Computed values

[transition-state theory on PBEsol] one adsorbed Rh atom at an A-type step (square microfacet) of Rh(111) with an alternating Rh–Al step edge (remark: the same calculation in r2SCAN+rVV10 missed its lab check on barriers; the added element's arrangement is assumed): step-down hop rate per path at 25 °C = 0.00044 s⁻¹, step-down hop rate per path at 100 °C = 0.62 s⁻¹, step-down hop rate per path at 250 °C = 2400 s⁻¹, step-down hop rate per path at 400 °C = 230000 s⁻¹
[transition-state theory on RPBE with PBEsol's prefactor] isolated Cu adatom at an Mn-alloyed B-type step edge on Cu(111) (Mn in alternate edge sites) (remark: the same calculation in r2SCAN+rVV10 missed its lab check on barriers; the added element's arrangement is assumed): step-down hop rate per path at 25 °C = 180000 s⁻¹, step-down hop rate per path at 100 °C = 4.8e+06 s⁻¹, step-down hop rate per path at 250 °C = 2.1e+08 s⁻¹, step-down hop rate per path at 400 °C = 1.7e+09 s⁻¹
[transition-state theory on RPBE with r²SCAN+rVV10's prefactor] one adsorbed Ir atom at an A-type step (square microfacet) of Ir(111) with an alternating Ir–Al step edge (remark: the same calculation in r2SCAN+rVV10 missed its lab check on barriers; the adatom is metastable, as it's lower once it enters or rearranges the surface; the added element's arrangement is assumed): step-down hop rate per path at 25 °C = 0.0055 s⁻¹, step-down hop rate per path at 100 °C = 5.1 s⁻¹, step-down hop rate per path at 250 °C = 12000 s⁻¹, step-down hop rate per path at 400 °C = 940000 s⁻¹
[transition-state theory on RPBE with r²SCAN+rVV10's prefactor] a single Ti adatom at a close-packed step of Mo(110) (remark: the same calculation in r2SCAN+rVV10 missed its lab check on barriers): step-down hop rate per path at 25 °C = 3.8e-09 s⁻¹, step-down hop rate per path at 100 °C = 6.6e-05 s⁻¹, step-down hop rate per path at 250 °C = 4.5 s⁻¹, step-down hop rate per path at 400 °C = 2200 s⁻¹
[transition-state theory on r²SCAN+rVV10 with RPBE's prefactor] isolated nickel adatom at a B step on Ni(111) (remark: this method missed its lab check on barriers): step-down hop rate per path at 25 °C = 3.1 s⁻¹, step-down hop rate per path at 100 °C = 750 s⁻¹, step-down hop rate per path at 250 °C = 400000 s⁻¹, step-down hop rate per path at 400 °C = 1.3e+07 s⁻¹
[transition-state theory on PBEsol] a single W adatom at a B step (with a triangular microfacet) of Pt(111) (remark: the same calculation in r2SCAN+rVV10 missed its lab check on barriers; the adatom is metastable, as it's lower once it enters or rearranges the surface): step-down hop rate per path at 25 °C = 6.3e-11 s⁻¹, step-down hop rate per path at 100 °C = 2.5e-06 s⁻¹, step-down hop rate per path at 250 °C = 0.42 s⁻¹, step-down hop rate per path at 400 °C = 330 s⁻¹
[transition-state theory on RPBE with PBEsol's prefactor] isolated Ru adatom at the B step of Ru(0001) (triangular microfacet) whose edge row has Mn in every third site (remark: the same calculation in r2SCAN+rVV10 missed its lab check on barriers; the saddle is unconfirmed; functionals disagree on its spin; the added element's arrangement is assumed): step-down hop rate per path at 25 °C = 3.0 s⁻¹, step-down hop rate per path at 100 °C = 730 s⁻¹, step-down hop rate per path at 250 °C = 380000 s⁻¹, step-down hop rate per path at 400 °C = 1.2e+07 s⁻¹
[transition-state theory on PBEsol with r²SCAN+rVV10's prefactor] single iridium adatom at a close-packed step of W(110) (remark: the same calculation in r2SCAN+rVV10 missed its lab check on barriers): step-down hop rate per path at 25 °C = 3.3e-10 s⁻¹, step-down hop rate per path at 100 °C = 7e-06 s⁻¹, step-down hop rate per path at 250 °C = 0.59 s⁻¹, step-down hop rate per path at 400 °C = 320 s⁻¹
[transition-state theory on PBEsol with r²SCAN+rVV10's prefactor] single Al adatom at a close-packed step on Al(100) (remark: the same calculation in r2SCAN+rVV10 missed its lab check on barriers): step-down hop rate per path at 25 °C = 0.46 s⁻¹, step-down hop rate per path at 100 °C = 200 s⁻¹, step-down hop rate per path at 250 °C = 210000 s⁻¹, step-down hop rate per path at 400 °C = 1e+07 s⁻¹
[transition-state theory on PBEsol with r²SCAN+rVV10's prefactor] isolated silver adatom at a B step on Ag(111) (remark: the same calculation in r2SCAN+rVV10 missed its lab check on barriers): step-down hop rate per path at 25 °C = 490000 s⁻¹, step-down hop rate per path at 100 °C = 9.6e+06 s⁻¹, step-down hop rate per path at 250 °C = 2.9e+08 s⁻¹, step-down hop rate per path at 400 °C = 1.9e+09 s⁻¹